When LiTlF2 (P2_1/m) is calculated with a learned potential, on a structure that the potential relaxed and DFT didn't, the volume of the MLFF-optimized structure without DFT optimization is 14.37 Å³/atom, the MLIP formation energy (MLIP-relaxed structure, no DFT relaxation) is -2.395 eV per atom and the ML-potential decomposition energy (negative if stable, structure relaxed by the potential and not by DFT) is 66 meV/atom.
When Mn2RhGe2 (Pmma) is calculated with a learned potential, on a structure that the potential relaxed and DFT didn't, the volume of the MLFF-optimized structure without DFT optimization is 15.05 Å³/atom, the MLIP formation energy (MLIP-relaxed structure, no DFT relaxation) is -0.263 eV per atom and the ML-potential decomposition energy (negative if stable, structure relaxed by the potential and not by DFT) is 90 meV/atom.